crystal; symmetry; system; method; result
Co2 Y1 Zn3; Imma; -; r²SCAN; "Fermi-level DOS projected onto Y 4d orbitals (per eV per Y atom) 0.67; Fermi-level DOS projected onto Co 3d orbitals (per eV per Co atom) 0.53; Fermi-level DOS projected onto Zn 3d orbitals (per eV per Zn atom) 0.012"
LiI·H2O; Pmma; -; HSE; "calculated minimum direct band gap 5.00 eV; calculated SOC-corrected band gap 4.66 eV; calculated smallest direct gap including spin–orbit coupling (SOC) 4.74 eV"
Ba1 F12 Fr2 Zn3; R-3m; -; r²SCAN; "Fermi-level DOS projected onto Ba 5d orbitals (per eV per Ba atom) 0.009; Fermi-level DOS projected onto Zn 3d orbitals (per eV per Zn atom) 0.42; Fermi-level DOS projected onto F 2p orbitals (per eV per F atom) 0.24"
Fe1 I1 O2 Sr1; C2/m; -; HSE; "maximum magnitude of the atomic-sphere moment μ(Fe) 3.86 Bohr magnetons; maximum magnitude of the atomic-sphere moment μ(O) 0.13 Bohr magnetons"
Be1 Ca1 Cl5 Na1; C2/c; -; r²SCAN+rVV10; "electron effective mass for density of states calculations 0.47 m_0; effective density of states for electrons at T = 300 K 8e+18 per cm³; energy of the next conduction band above the lowest one 0.25 eV; valence-band hole effective mass 3.7 m_0; hole density-of-states effective mass 3.6 m_0; effective density of states in the valence band at 300 K 1.7e+20 per cm³"
Ba1 Mo2 O8 Zn1; P-3m1; -; r²SCAN; "zz component of the Ba electric-field-gradient tensor in its principal axis system -20.1 ×10²¹ V/m²; asymmetry parameter η of the Ba EFG tensor 0.00; magnitude of CQ(Ba) 115 MHz; maximum barium nuclear quadrupole resonance (NQR) frequency 57.4 MHz; zz component of the Zn electric-field-gradient tensor in its principal axis system -1.06 ×10²¹ V/m²; asymmetry parameter η of the Zn EFG tensor 0.00"
RaFeF6; C2/m; -; r²SCAN+U; "electron m* at 18° relative to the a axis 1.4 m_0; me* along b 5.5 m_0; electron effective mass along a direction 18° from the reciprocal axis c* 7.1 m_0"
C26H20O4; P-1; -; r²SCAN+rVV10; "11 component of the elastic stiffness tensor in Voigt notation 15.7 GPa; 12 component of the elastic stiffness tensor in Voigt notation 7.9 GPa; 13 component of the elastic stiffness tensor in Voigt notation 11.2 GPa; 22 component of the elastic stiffness tensor in Voigt notation 19.4 GPa; 23 component of the elastic stiffness tensor in Voigt notation 6.5 GPa; 33 component of the elastic stiffness tensor in Voigt notation 27.2 GPa"
Sn4TeS3; Pmn21; -; r²SCAN+rVV10; "minimum Sn–S interatomic distance 2.60 Å; minimum Sn–Te interatomic distance 3.01 Å"
Sb1 Sn3 Te2; I4mm; -; r²SCAN+rVV10; "Fermi-level DOS projected onto Sn 5s orbitals (per eV per Sn atom) 0.12; Fermi-level DOS projected onto Sn 5p orbitals (per eV per Sn atom) 0.16; Fermi-level DOS projected onto Sb 5s orbitals (per eV per Sb atom) 0.034; Fermi-level DOS projected onto Sb 5p orbitals (per eV per Sb atom) 0.54; Fermi-level DOS projected onto Te 5s orbitals (per eV per Te atom) 0.021; Fermi-level DOS projected onto Te 5p orbitals (per eV per Te atom) 0.23"
Al1 Mn1 Ru2; P4/mmm; Ru-99 Moessbauer spectrometry; r²SCAN; "Ru Mössbauer isomer shift with respect to ruthenium metal -0.25 mm/s; Ru quadrupole coupling constant 0.22 mm/s; zz component of the Ru electric-field-gradient tensor in its principal axis system 2.84 ×10²¹ V/m²; asymmetry parameter η of the Ru EFG tensor 0.50"
Fr2 Ge1 P2; Ibam; -; r²SCAN+rVV10; "zz component of the P electric-field-gradient tensor in its principal axis system -8.63 ×10²¹ V/m²; asymmetry parameter η of the P EFG tensor 0.89"